## the reaction CH3N* → CH3* + N* on Mo(111)
harmonic transition-state theory on rev-vdW-DF2 results
remark: this method missed its lab check on barriers
log10 of the forward rate constant in s⁻¹ (200 °C): 2.6
log10 of the forward rate constant in s⁻¹ (300 °C): 4.4
log10 of the forward rate constant in s⁻¹ (400 °C): 5.7
log10 of the backward rate constant in s⁻¹ (300 °C, per site at unit coverages): -1.9

## the reaction Ru(CH3C(O)CHC(CH2)O)(acac)(CO)2* → Ru(acac)(CO)2* + CH3C(O)CHC(CH2)O* on Ru(0001) precovered with 15.7 Si per nm², 1.59 nm² cell, acac: acetylacetonate
harmonic transition-state theory on rev-vdW-DF2 results
remark: this method missed its lab check on clean surfaces' barriers; an adsorbed state may be short-lived; the search may have missed a lower arrangement of the layer; the barrier may be far too high, as the top wasn't joined to the reactant; no saddle, as the path falls straight to the products; further bonds break past the saddle
log10 of the forward rate constant in s⁻¹ (200 °C): 7.2
log10 of the forward rate constant in s⁻¹ (300 °C): 8.0
log10 of the forward rate constant in s⁻¹ (400 °C): 8.5